Simulation summary

We ran r2SCAN meta-GGA on Ba2Zn4AlSi3 (No. 115) and found that its magnitude of e²qQ/h at the Al site is 13.2 MHz and its highest-frequency Al NQR line is 3.96 MHz.
We ran r2SCAN meta-GGA on Ta2NbMn (No. 123) and found that its magnitude of e²qQ/h at the Nb site is 24.1 MHz, its highest-frequency Nb NQR line is 4.02 MHz, its Mn-site Vzz is -3.30 ×10²¹ V/m², its asymmetry parameter of the electric field gradient at Mn is 0.00, its magnitude of e²qQ/h at the Mn site is 26.4 MHz and its highest-frequency Mn NQR line is 7.91 MHz.
When LaTa2N4 (No. 63) is calculated with r2SCAN meta-GGA, the magnitude of e²qQ/h at the Ta site is 1668 MHz and the highest-frequency Ta NQR line is 357 MHz.
When Ba2ThTcO6 (No. 225) is calculated with r2SCAN meta-GGA, the magnitude of e²qQ/h at the Th site is 4.59 MHz, the highest-frequency Th NQR line is 1.38 MHz, the Tc-site Vzz is 0.10 ×10²¹ V/m², the asymmetry parameter of the electric field gradient at Tc is 0.00, the magnitude of e²qQ/h at the Tc site is 0.310 MHz and the highest-frequency Tc NQR line is 0.052 MHz.
When NaBi(SeO4)2 (No. 12) is calculated with r2SCAN meta-GGA, the magnitude of e²qQ/h at the Bi site is 49.2 MHz, the highest-frequency Bi NQR line is 7.77 MHz, the Se-site Vzz is -6.94 ×10²¹ V/m² and the asymmetry parameter of the electric field gradient at Se is 0.20.
We ran r2SCAN meta-GGA on CrCoP2 (No. 11) and found that its magnitude of e²qQ/h at the Co site is 11.9 MHz and its highest-frequency Co NQR line is 2.54 MHz.
When MgZrZn3 (No. 63) is calculated with r2SCAN meta-GGA, the magnitude of e²qQ/h at the Zr site is 51.7 MHz and the highest-frequency Zr NQR line is 15.4 MHz.
We ran r2SCAN meta-GGA on MgAg3Zn2 (No. 65) and found that its magnitude of e²qQ/h at the Zn site is 2.08 MHz and its highest-frequency Zn NQR line is 0.600 MHz.
When CuMnSeS (No. 160) is calculated with r2SCAN meta-GGA, the magnitude of e²qQ/h at the S site is 3.94 MHz and the highest-frequency S NQR line is 2.01 MHz.
We ran r2SCAN+rVV10 on Ba3BAsS7 (No. 62) and found that its magnitude of e²qQ/h at the As site is 7.61 MHz and its highest-frequency As NQR line is 4.29 MHz.
We ran r2SCAN meta-GGA on ScHfSnC (No. 164) and found that its magnitude of e²qQ/h at the Hf site is 516 MHz, its highest-frequency Hf NQR line is 110 MHz, its Sn-site Vzz is -32.5 ×10²¹ V/m² and its asymmetry parameter of the electric field gradient at Sn is 0.00.
We ran r2SCAN+rVV10 on InAsSe3S (No. 1) and found that its magnitude of e²qQ/h at the As site is 8.47 MHz, its highest-frequency As NQR line is 4.87 MHz, its S-site Vzz is 19.0 ×10²¹ V/m², its asymmetry parameter of the electric field gradient at S is 0.83, its magnitude of e²qQ/h at the S site is 31.9 MHz and its highest-frequency S NQR line is 17.7 MHz.
We ran r2SCAN meta-GGA on NiPdGe2 (No. 31) and found that its magnitude of e²qQ/h at the Pd site is 48.7 MHz and its highest-frequency Pd NQR line is 13.6 MHz.
When Li4ZnMnO6 (No. 5) is calculated with r2SCAN+U, the magnitude of e²qQ/h at the Mn site is 2.78 MHz and the highest-frequency Mn NQR line is 0.810 MHz.
We ran r2SCAN meta-GGA on ScZnIn2 (Ama2) and found that its magnitude of e²qQ/h at the Zn site is 5.12 MHz and its highest-frequency Zn NQR line is 1.38 MHz.
We ran r2SCAN+rVV10 on KCaAsCl6 (P312) and found that its magnitude of e²qQ/h at the Ca site is 0.944 MHz, its highest-frequency Ca NQR line is 0.202 MHz, its As-site Vzz is -0.075 ×10²¹ V/m², its asymmetry parameter of the electric field gradient at As is 0.00, its magnitude of e²qQ/h at the As site is 0.567 MHz and its highest-frequency As NQR line is 0.284 MHz.
When C5H5NIBr (P-1) is calculated with r2SCAN+rVV10, the magnitude of e²qQ/h at the I site is 146 MHz, the highest-frequency I NQR line is 43.7 MHz, the Br-site Vzz is 77.3 ×10²¹ V/m², the asymmetry parameter of the electric field gradient at Br is 0.17, the magnitude of e²qQ/h at the Br site is 577 MHz and the highest-frequency Br NQR line is 290 MHz.
We ran r2SCAN+rVV10 on CsRbZrTe3 (C2/c) and found that its magnitude of e²qQ/h at the Rb site is 10.5 MHz, its highest-frequency Rb NQR line is 5.47 MHz, its Zr-site Vzz is -4.17 ×10²¹ V/m², its asymmetry parameter of the electric field gradient at Zr is 0.63, its magnitude of e²qQ/h at the Zr site is 17.8 MHz and its highest-frequency Zr NQR line is 4.99 MHz.
When ZrCuAl (No. 189) is calculated with r2SCAN meta-GGA, the magnitude of e²qQ/h at the Al site is 3.32 MHz and the highest-frequency Al NQR line is 0.973 MHz.
We ran r2SCAN meta-GGA on SrRh2Cu (No. 160) and found that its magnitude of e²qQ/h at the Cu site is 23.6 MHz and its highest-frequency Cu NQR line is 11.8 MHz.
When SrNiPN (No. 129) is calculated with r2SCAN meta-GGA, the magnitude of e²qQ/h at the N site is 1.09 MHz and the highest-frequency N NQR line is 0.816 MHz.
When ZrCo2Ni (No. 63) is calculated with r2SCAN meta-GGA, the magnitude of e²qQ/h at the Co site is 12.6 MHz, the highest-frequency Co NQR line is 2.49 MHz, the Ni-site Vzz is 5.66 ×10²¹ V/m², the asymmetry parameter of the electric field gradient at Ni is 0.58, the magnitude of e²qQ/h at the Ni site is 22.2 MHz and the highest-frequency Ni NQR line is 11.7 MHz.
When SrCaLa2Ni (P4/mmm) is calculated with r2SCAN meta-GGA, the magnitude of e²qQ/h at the Ca site is 5.52 MHz, the highest-frequency Ca NQR line is 1.18 MHz, the La-site Vzz is 3.23 ×10²¹ V/m², the asymmetry parameter of the electric field gradient at La is 0.51, the magnitude of e²qQ/h at the La site is 16.1 MHz and the highest-frequency La NQR line is 3.36 MHz.
When Sr2CuF6 (No. 64) is calculated with r2SCAN meta-GGA, the magnitude of e²qQ/h at the Cu site is 66.1 MHz and the highest-frequency Cu NQR line is 33.1 MHz.